compound, symmetry, functional, result
Ba2Ir2Zn3Ga, Cm, r2SCAN meta-GGA, theoretical Eg (with SOC) 0.00 eV
cubic CuFe5O8, "F-43m, No. 216", r2SCAN+U, effective density of states in the valence band at 300 K 2.9e+20 cm⁻³; separation of the two highest valence bands in the VBM spin channel 0.00 eV; energy distance to the opposite-spin VBM 0.26 eV